aqueous cleavage of the Si-O bond of Si(CH3)-O at a corner of the cage Si4O6, whose other corners bear H (a cluster model of a low-k organosilicate) by HF2⁻, 3 further explicit waters, etchant at 1 mol/L, associative path by r2SCAN-D4/SMD//B3LYP-D4 (remark: this method missed its lab check; the change with temperature is unreliable) → log10 of the Eyring rate per bond in s⁻¹ (80 °C, 1 mol/L of etchant) 4.7
Si–N scission of a water-solvated silicon nitride cluster (Si(NHSiH3)(NH2)2-NH2) by HF in combination with the H3O⁺ cation, 3 further explicit waters, etchant at 1 mol/L, its parts already together, associative path by r2SCAN-D4/SMD//B3LYP-D4 (remark: this method missed its lab check; the change with temperature is unreliable; ωB97M-V's Si-N barriers are far below those from measured etch rates) → log10 of the Eyring rate per bond in s⁻¹ (80 °C, 1 mol/L of preassociated etchant) 8.0